First-principles data

PBE predicts that a two-dimensional crystal of Cl6 Ge1 Zn1 has an electron affinity of 5.22 eV.
r2SCAN gives fluorite-type ScH2 [Fm-3m] a formation energy of -0.75 eV/atom. In the lab, it shows a formation enthalpy of -208 kJ/mol.
PBEsol predicts that an As_Te center in a sheet of Se1 Te2 Y2 (site fraction 1/14) has a lattice constant a of 4.170 Å, a height between the outermost atoms of 6.948 Å, a mean distance from the doped site to its 3 nearest neighbours of 2.710 Å and a change in area per atom of -1.428 %.
r2SCAN gives Al2 N5 Sc3 [C2/m, monoclinic] a volume of 10.2 Å³/atom.